Computed values

SnGe6Se2S3Te2 in Imm2, orthorhombic was studied in BLYP (remark: doubtful: it includes the strain energy of another functional's geometry), where its E_mix (ref. SnGe6Se5Te2 and SnGe6S5Te2, both Imm2) equals 5.062 meV/atom.